Task: estimate the r2SCAN+rVV10 result for Rb$_2$AgBi (Cmcm).
Answer: Pugh's ratio B/G 2.41, longitudinal sound velocity v$_L$ 2.24 km s⁻¹, v$_t$ 1.16 km s⁻¹, average speed of sound 1.30 km s⁻¹, Debye temperature (Θ$_D$) 115 K and lower limit of lattice thermal conductivity 0.22 W/(m·K)

Q: What does r²SCAN give for Ca2NiCuSn4 (Amm2) (remark: metallic, and in good metals electrons carry most of the heat)?
A: The Pugh's ratio B/G is 2.43, the longitudinal sound velocity v$_L$ is 4.02 km s⁻¹, the v$_t$ is 2.07 km s⁻¹, the average speed of sound is 2.32 km s⁻¹, the Debye temperature (Θ$_D$) is 242 K and the lower limit of lattice thermal conductivity is 0.56 W/(m·K).

Q: What does r2SCAN+rVV10 give for Mn(O$_2$)F$_4$ (P$\bar{1}$) (remark: metallic, and in good metals electrons carry most of the heat)?
A: The Pugh's ratio B/G is 2.04, the longitudinal sound velocity v$_L$ is 3.61 km s⁻¹, the v$_t$ is 1.97 km s⁻¹, the average speed of sound is 2.19 km s⁻¹, the Debye temperature (Θ$_D$) is 281 K and the lower limit of lattice thermal conductivity is 0.78 W/(m·K).

Q: What does r²SCAN give for Ho3Pd2Ga9 (Immm) (remark: metallic, and in good metals electrons carry most of the heat)?
A: The Pugh's ratio B/G is 1.91, the longitudinal sound velocity v$_L$ is 4.36 km s⁻¹, the v$_t$ is 2.42 km s⁻¹, the average speed of sound is 2.70 km s⁻¹, the Debye temperature (Θ$_D$) is 308 K and the lower limit of lattice thermal conductivity is 0.75 W/(m·K).

Q: What does r²SCAN give for Ba$_4$Rh$_3$O$_{10}$ (P2$_1$/c)?
A: The Pugh's ratio B/G is 2.35, the longitudinal sound velocity v$_L$ is 4.88 km s⁻¹, the v$_t$ is 2.54 km s⁻¹, the average speed of sound is 2.85 km s⁻¹, the Debye temperature (Θ$_D$) is 344 K and the lower limit of lattice thermal conductivity is 0.91 W/(m·K).

Task: estimate the r²SCAN result for BaGeMoO$_6$ (P312).
Answer: Pugh's ratio B/G 2.66, longitudinal sound velocity v$_L$ 5.46 km s⁻¹, v$_t$ 2.73 km s⁻¹, average speed of sound 3.06 km s⁻¹, Debye temperature (Θ$_D$) 374 K and lower limit of lattice thermal conductivity 1.0 W/(m·K)

Q: What does r²SCAN give for NbSiP (P4/nmm) (remark: metallic, and in good metals electrons carry most of the heat)?
A: The Pugh's ratio B/G is 1.84, the longitudinal sound velocity v$_L$ is 7.37 km s⁻¹, the v$_t$ is 4.14 km s⁻¹, the average speed of sound is 4.61 km s⁻¹, the Debye temperature (Θ$_D$) is 554 K and the lower limit of lattice thermal conductivity is 1.4 W/(m·K).

Task: estimate the r²SCAN result for SrYGa2 (P4/mmm) (remark: metallic, and in good metals electrons carry most of the heat).
Answer: Pugh's ratio B/G 1.78, longitudinal sound velocity v$_L$ 4.02 km s⁻¹, v$_t$ 2.28 km s⁻¹, average speed of sound 2.54 km s⁻¹, Debye temperature (Θ$_D$) 256 K and lower limit of lattice thermal conductivity 0.55 W/(m·K)